Simulation summary

Q: What does DFT-HSE06 give for the v_Ir^{×} defect in MgTiIrRh (F-43m, No. 216) (32-atom cell)?
A: The density of states within about 0.4 eV of the Fermi level is 0.252 states/eV per atom.

Task: estimate the DFT-r2SCAN result for the Pd_In defect in Ti2InN MAX phase (1 in 8).
Answer: density of states within about 0.4 eV of the Fermi level 0.493 states/eV per atom

Q: What does r2SCAN+SOC give for the Al_Zn defect (site 1 of 2) in La5Zn3 (P4/mmm, No. 123) (1 in 12)?
A: The density of states within about 0.4 eV of the Fermi level is 0.988 states/eV per atom.

Task: estimate the DFT-PBEsol result for the Sn_Pb defect in PbO2 (Pnma, No. 62) (1 in 8).
Answer: density of states within about 0.4 eV of the Fermi level 0.503 states/eV per atom

Task: estimate the HISS result for Zr3MoSi2 (Pmc21).
Answer: density of states within about 0.4 eV of the Fermi level 0.478 states/eV per atom

Q: What does DFT-HSE06 give for the Mo_Cr^{×} defect in Hf2Mo3Cr (R-3m, No. 166) (24-atom cell)?
A: The density of states within about 0.4 eV of the Fermi level is 0.437 states/eV per atom.

Task: estimate the DFT-HSE06 result for the O_i^{×} defect in ordered Sn0.5Si3.5Ge3C (Imm2, No. 44) (32-atom cell).
Answer: density of states within about 0.4 eV of the Fermi level 0.113 states/eV per atom

Q: What does SCAN give for a neutral B interstitial in CaCu2Ge (P63/mmc) (32-atom cell)?
A: The density of states within about 0.4 eV of the Fermi level is 0.325 states/eV per atom.

Q: What does r2SCAN+D3(BJ)+SOC give for the v_Nb^{×} defect (site 3 of 5) in Nb14WZn (P4/mmm, No. 123) (32-atom cell)?
A: The density of states within about 0.4 eV of the Fermi level is 1.001 states/eV per atom.

Task: estimate the vdW-DF3-opt2 result for SrY2S3 (P-3m1).
Answer: density of states within about 0.4 eV of the Fermi level 0.322 states/eV per atom

Q: What does MGGAC give for MgPd5Ga2 (I4/mmm, No. 139)?
A: The density of states within about 0.4 eV of the Fermi level is 0.258 states/eV per atom.

Q: What does OFR2 give for ScIrSn (P4/nmm)?
A: The density of states within about 0.4 eV of the Fermi level is 0.381 states/eV per atom.

Q: What does r2SCAN+SOC give for TiNi2ZnAl4 (I4/mmm, No. 139)?
A: The density of states within about 0.4 eV of the Fermi level is 0.404 states/eV per atom.

Task: estimate the DFT-PBEsol result for a neutral C vacancy (site 8 of 9) in Ge5Si2C9 (Pm) (32-atom cell).
Answer: density of states within about 0.4 eV of the Fermi level 0.194 states/eV per atom

Q: What does DFT-r2SCAN give for the P_C defect (next to 2 Hf and 4 V) in Hf2VC3 (I4/mmm, No. 139) (1 in 15)?
A: The density of states within about 0.4 eV of the Fermi level is 0.302 states/eV per atom.

Task: estimate the HSE06+D3(BJ) result for 6R-TaSe2.
Answer: density of states within about 0.4 eV of the Fermi level 0.438 states/eV per atom